Simulation summary

Ca$_2$Ni$_3$O$_8$ (#12) by hybrid DFT (HSE06) -> volume 11.0 Å³/atom
Ba$_2$CaRuO$_6$ (#225) by DFT (LDA) (remark: not the ground state) -> magnetic moment 0.08 μB/atom
RbLiCdS2 (C2/m), neutral S vacancy (5-fold site), 30-atom cell, from the pure elements by rev-vdW-DF2 (remark: doubtful: it includes the strain energy of another functional's geometry) -> formation energy 3.04 eV
Lu$_2$Sc$_4$Al$_2$N (#139) by hybrid DFT (HSE06) -> density of states within about 0.4 eV of the Fermi level 0.690 states/eV per atom, energy of mixing from Sc6Al2N and Lu6Al2N in the Fm-3m structure 9.310 meV/atom
Zr2Se (P63/mmc), S substituting for Se, 1 in 8 by MS-B86bl (remark: doubtful: it includes the strain energy of another functional's geometry) -> substitution energy -0.43 eV
Ru$_2$CuAl$_3$ (#51) by DFT (r2SCAN) -> lattice constant a 4.158 Å, lattice constant b 3.010 Å, lattice constant c 12.64 Å, density 7.275 g/cm³, mean distance to the nearest neighbour 2.533 Å, shortest distance between two atoms 2.502 Å
Sr2In2Al (C2/m) by DFT (r2SCAN) -> lattice constant a 11.99 Å, lattice constant b 4.840 Å, lattice constant c 12.04 Å, density 4.648 g/cm³, mean distance to the nearest neighbour 3.084 Å, β of the conventional cell 118.0 °
Ga$_6$PAs$_3$Sb$_2$ (#21), neutral antisite arsenic on the gallium sublattice (next to 2 As and 2 Sb), 24-atom simulation cell, with respect to the elemental phases by MACE-MPA-0 (machine-learned potential) -> formation energy 1.24 eV